Calculated properties

At the r2SCAN level, tetragonal pentatantalum trisilicide shows a mass per unit volume of 13.03 g/cm³, a decomposition energy (negative if stable) of 52 meV atom⁻¹, an atomization energy per atom of 7.30 eV/atom and a D(E_F) of 0.41 per eV per atom. In experiments on it, the density is 13.401 g/cm³ (X-ray). At the r²SCAN+rVV10 level, Bi2Sn3Te6 [No. 166] shows a mass per unit volume of 7.00 g/cm³, a decomposition energy (negative if stable) of 3 meV atom⁻¹ and an atomization energy per atom of 3.05 eV/atom. According to r2SCAN, Cd5OS4 [No. 119] has a mass per unit volume of 5.07 g/cm³, a decomposition energy (negative if stable) of 48 meV atom⁻¹ and an atomization energy per atom of 2.85 eV/atom. According to r2SCAN, TiV3 [No. 225] has a mass per unit volume of 5.59 g/cm³, a decomposition energy (negative if stable) of 21 meV atom⁻¹, an atomization energy per atom of 4.67 eV/atom and a D(E_F) of 1.18 per eV per atom. At the r2SCAN level, Pr5Si3 [No. 140] shows a mass per unit volume of 5.98 g/cm³, a decomposition energy (negative if stable) of -6 meV atom⁻¹ and a D(E_F) of 0.61 per eV per atom. According to r²SCAN+rVV10, Ag32Sn7RuSe32 [No. 8] has a mass per unit volume of 6.63 g/cm³, a decomposition energy (negative if stable) of 57 meV atom⁻¹ and an atomization energy per atom of 3.22 eV/atom. At the r2SCAN level, Y3Sn5 [No. 43] shows a mass per unit volume of 6.57 g/cm³, a decomposition energy (negative if stable) of 66 meV atom⁻¹, an atomization energy per atom of 4.21 eV/atom and a D(E_F) of 0.38 per eV per atom. According to r2SCAN, HeCu48Ge18 [P1] (no spin) has a mass per unit volume of 8.35 g/cm³, an atomization energy per atom of 3.75 eV/atom and a D(E_F) of 0.282 per eV per atom. At the r2SCAN level, Ba3MgNb2O9 [P63/mmc] shows a mass per unit volume of 5.95 g/cm³, a decomposition energy (negative if stable) of 24 meV atom⁻¹ and an atomization energy per atom of 6.26 eV/atom. Experiment gives Ba3MgNb2O9 (perovskite, P-3m1) a density of 6.211 g/cm³ (theoretical density from lattice constants). According to r²SCAN+rVV10, La3Pd4 [R-3] has a mass per unit volume of 8.66 g/cm³, a decomposition energy (negative if stable) of 6 meV atom⁻¹, an atomization energy per atom of 5.19 eV/atom and a D(E_F) of 0.59 per eV per atom. At the r2SCAN level, Mn3Pt12In [No. 229] shows a mass per unit volume of 17.81 g/cm³, a decomposition energy (negative if stable) of 7 meV atom⁻¹, an atomization energy per atom of 5.50 eV/atom and a D(E_F) of 0.76 per eV per atom. At the r2SCAN level, chromium silicon telluride [No. 148] shows a mass per unit volume of 5.23 g/cm³, a decomposition energy (negative if stable) of -45 meV atom⁻¹ and an atomization energy per atom of 3.33 eV/atom. In the lab, it shows a density of 5.621 g/cm³ (hexagonal, calculated from X-ray cell).